r²SCAN+U run on TiV2O6 (P42/mnm) finished: volumetric mass density = 4.52 g/cm³, decomposition energy ΔEd (compound minus competing phases) = 19 meV atom⁻¹
r2SCAN meta-GGA run on Mn3La5N8 (Pmmm) finished: V/N = 14.8 A^3/atom
DFT (PBEsol) run on Fe20V3Ta5Lu2 (I-4m2) finished: volumetric mass density = 11.11 g/cm³, decomposition energy ΔEd (compound minus competing phases) = 56 meV atom⁻¹, density of states at the Fermi energy = 1.46 per eV per atom
r²SCAN+DMFT at 600 K with a fixed double counting, paramagnetic run on GaFeTiLi (F-43m), double counting: fixed, bands: r2scan, kelvin: 600 finished: DMFT gap in the paramagnetic phase = 0.0 eV, largest long-lived local moment along one axis in paramagnetic DMFT = 1.12 μ_B, largest equal-time local moment ⟨m_z²⟩^(1/2) from dynamical mean-field theory (DMFT) = 1.95 μ_B
r²SCAN+rVV10 run on MoPtMgO6 (P-1) finished: calculated min. direct gap = 0.77 eV
r²SCAN+U run on MoCeO3 (Pnma) (remark: the magnetic order is undecided) finished: magnetic moment per atom = 0.20 μB per atom
r²SCAN+rVV10 run on Ru2Si2O9 (P1) finished: E_form = -1.90 eV/atom
r2SCAN meta-GGA run on BCN (P-3m1) finished: volumetric mass density = 3.46 g/cm³, decomposition energy ΔEd (compound minus competing phases) = 367 meV atom⁻¹; vs experiment: BCN (hexagonal): density = 2.221 g/cm³ (powder, X-ray density, sample 3 of 3, X-ray diffraction)